BaGe5 (Imma) | rev-vdW-DF2 | density of states within about 0.4 eV of the Fermi level 0.302 states/eV per atom
1T-TiS2 (P-3m1), neutral Ti interstitial, under +1.5% of biaxial strain in the (0001) plane, 27-atom cell | GFN1-xTB (tight binding) | density of states within about 0.4 eV of the Fermi level 0.901 states/eV per atom
BeMgO2 (P3m1), (11-20) face, film thickness 6.1 Å | MACE-MPA-0+D3(BJ) (machine-learned potential) | surface energy 0.99 J/m²
GeC7 (P-43m), B substituting for Ge, 1 in 8 | GGA-PBEsol (remark: doubtful: it includes the strain energy of another functional's geometry) | substitution energy -4.47 eV
CsF2Rb (P4/mmm) | AM05 | computed band gap 5.39 eV
Ga3InTe4 (P3m1), S substituting for Te (S_Te) (site 2 of 4), 1/16 substitution | HSE06@PBE | computed widest gap near the Fermi level 0.662 eV | computed gap between filled and empty levels 0.662 eV
AlAs3GaIn (Pmm2), Zn substituting for In (Zn_In), 1/4 substitution | GGA-PBEsol | lattice constant a 4.058 Å | lattice constant b 12.17 Å | lattice constant c 5.819 Å | mean distance from the doped site to its 4 nearest neighbours 2.437 Å | change in volume per atom -2.159 %
In4SSeTe2 (Pm) | PBE+D3(BJ) | mean electron mass 0.10 electron masses